Computed values

zinc-blende SiC, Au_Si, 3C polytype, charge -2, spin 1/2, about Cs symmetry, nucleus: Si with 4 C at 1.82 to 1.90 Å, 1.82 Å from the atom with the most spin by PBEsol on HSE06 geometries (remark: the isotropic part lacks core polarization) => isotropic ²⁹Si hyperfine coupling a 6.54 MHz, axial ²⁹Si hyperfine coupling b (A∥ = a + 2b) 0.00 MHz
c-Si, Sn_Si–Cuᵢ center, charge 0, spin 1/2, about C2v symmetry, nucleus: Si with 4 Si at 2.36 Å, 4.71 Å from the atom with the most spin, mean of 2 alike by PBEsol on HSE06 geometries (remark: probably depends on the cell's size; the isotropic part lacks core polarization) => isotropic ²⁹Si hyperfine coupling a -29.9 MHz, axial ²⁹Si hyperfine coupling b (A∥ = a + 2b) -0.26 MHz